We ran LDA on Au6Ag5Cu (No. 71) and found that its density of states within about 0.4 eV of the Fermi energy is 0.266 states/eV per atom.

When Mn10Ge3Si3 (No. 189) is calculated with PBEsol, the density of states within about 0.4 eV of the Fermi energy is 0.930 states/eV per atom, the DOS spin polarization near EF is 2.25 % and the maximum atom-resolved spin moment is 2.759 μ_B.

We ran r2SCAN-L on Ta3W3SiGe2 (No. 174) and found that its density of states within about 0.4 eV of the Fermi energy is 0.404 states/eV per atom and its energy relative to the composition-weighted average of TaWSi and TaWGe in their P-62m forms is 19.20 meV per atom.

We ran PBEsol on Y8P4TeSe3 (No. 44) and found that its density of states within about 0.4 eV of the Fermi energy is 0.369 states/eV per atom and its energy relative to the composition-weighted average of Y2PTe and Y2PSe in their P63/mmc forms is 6.890 meV per atom.

When neutral H(i) in Ca2Pt3Zn (No. 166) (periodic cell with 24 atoms) is calculated with vdW-DF3-opt2, the density of states within about 0.4 eV of the Fermi energy is 0.344 states/eV per atom.

When Hf2Zr3C2N3 (No. 160) is calculated with PBEsol (remark: doubtful), the density of states within about 0.4 eV of the Fermi energy is 0.223 states/eV per atom.

We ran PBEsol on F(O) (site 1 of 4) in Cu3V2O8 (copper(II) orthovanadate) (No. 14) (site fraction 1/16) (remark: not the ground state) and found that its density of states within about 0.4 eV of the Fermi energy is 0.311 states/eV per atom and its maximum atom-resolved spin moment is 0.565 μ_B.

We ran optB88-vdW on SrGe2P2 (R-3m) and found that its density of states within about 0.4 eV of the Fermi energy is 0.090 states/eV per atom.

We ran r²SCAN on Ti6WIr5 (Cmmm) and found that its density of states within about 0.4 eV of the Fermi energy is 0.820 states/eV per atom.

When TaNb4VN6 (No. 146) is calculated with BEEF-vdW, the density of states within about 0.4 eV of the Fermi energy is 0.240 states/eV per atom.

We ran r²SCAN on neutral Va(O) (1-fold site) in BaScV2O8 (No. 164) (periodic cell with 36 atoms) and found that its density of states within about 0.4 eV of the Fermi energy is 0.406 states/eV per atom, its DOS spin polarization near EF is -22.66 %, its net spin magnetisation per cell is 0.952 μ_B and its maximum atom-resolved spin moment is 0.159 μ_B.

We ran r2SCAN-L on a neutral In vacancy (site 1 of 4) in In4Al2N5As (Cm) (36-atom cell) and found that its density of states within about 0.4 eV of the Fermi energy is 0.197 states/eV per atom.

When USb (Fm-3m) is measured, the ordered moment is 2.82 μB (for U, antiferromagnetic). When USb (Fm-3m) is calculated with r2SCAN+SOC, the density of states within about 0.4 eV of the Fermi energy is 1.333 states/eV per atom, the maximum atom-resolved spin moment is 2.464 μ_B and the maximum absolute site-resolved orbital moment m_orb is 1.599 μ_B.

We ran HSE06 on Pb(Nb) in NbRu2Al (No. 225) (site fraction 1/8) and found that its density of states within about 0.4 eV of the Fermi energy is 0.216 states/eV per atom.

We ran r²SCAN on W(Ti) in D022 titanium trialuminide (No. 139) (site fraction 1/9) and found that its density of states within about 0.4 eV of the Fermi energy is 0.373 states/eV per atom.

We ran HSE06 on Sr substituting for Ba in BaNi3 (P63/mmc) (1 in 8) and found that its density of states within about 0.4 eV of the Fermi energy is 0.522 states/eV per atom.